Computed values

| compound | case | functional | remark | result |
|---|---|---|---|---|
| CF₂/Ge(100)-(2×1)-Cl (one Cl bonded to each dimer atom) | non-dissociative adsorption, θ = 0.78 nm⁻² | RPBE-D3//r2SCAN+rVV10 | not checked against measurements; distant slab atoms move, so it may depend on the cell's size; at best metastable, as a reacted form is lower in r2SCAN+rVV10; a bond of the surface opens | binding energy to the surface (negative if bound) -0.56 eV |
| hexafluoroacetylacetone (enol) adsorbed on chlorinated rutile TiO2(110), with 2.6 terminal Cl and 2.6 bridging Cl per nm² | non-dissociative adsorption, θ = 0.87 nm⁻² | HSE06-D3//r2SCAN+rVV10 | not checked against measurements; depends on the slab's thickness | binding energy to the surface (negative if bound) -1.10 eV |
| adsorbed CH₂CCH₂ on Al-terminated θ-CuAl₂(001) | - | rev-vdW-DF2 | this method missed its lab check | ΔE_ads (negative for stable adsorption) -2.15 eV; formation energy (reference species: CH₄(g), H₂(g)) 2.56 eV |
| CF₂(ads) on a-HfO₂, OH site density 6.7 /nm² | non-dissociative adsorption, θ = 0.84 nm⁻² | RPA@PBEsol//r2SCAN+rVV10 | not checked against measurements; partly dissociated, with a bond stretched by over 18%; one small patch, and a learned potential made the glass; at best metastable, as a reacted form is lower in r2SCAN+rVV10; a bond of the surface opens | binding energy to the surface (negative if bound) -1.27 eV |